harmonic transition-state theory on rev-vdW-DF2 run on SiCl2CH3* decomposition to CH3* and SiCl2* over the Si-terminated (210) facet of HfSi (lattice parameters ordered b < c < a) (remark: this method missed its lab check on barriers) finished: log10 of the forward rate coefficient in s⁻¹ at 200 °C = -0.8, log10 of the forward rate coefficient in s⁻¹ at 300 °C = 1.6, log10 of the forward rate coefficient in s⁻¹ at 400 °C = 3.3, common logarithm of the rate constant of the back reaction in s⁻¹ per site, at 300 °C and unit coverages = 8.8
harmonic transition-state theory on rev-vdW-DF2 run on the reaction Co(EtCp)2* → Co(cyclo[C(CHCH3)CHCHCHCH])(EtCp)* + H* on Si-terminated CoSi2(111) precovered with 4.0 CH3 per nm², 1.49 nm² cell (remark: this method missed its lab check on clean surfaces' barriers; includes a transfer of charge that depends on the cell, and is probably overstated; may be too fast, as any rise to the separated fragments isn't counted) finished: log10 of the forward rate coefficient in s⁻¹ at 200 °C = 3.0, log10 of the forward rate coefficient in s⁻¹ at 300 °C = 4.7, log10 of the forward rate coefficient in s⁻¹ at 400 °C = 6.0